DFT results

r²SCAN gives Ge substituting for Al (Ge_Al) in cubic AlP (in the q = +1 charge state) a radial distance R of the 4 nearest P atoms from Ge of 2.36 Å and a spring constant along the Ge–P axis for each of the 4 nearest P atoms of 6.8 eV/Å².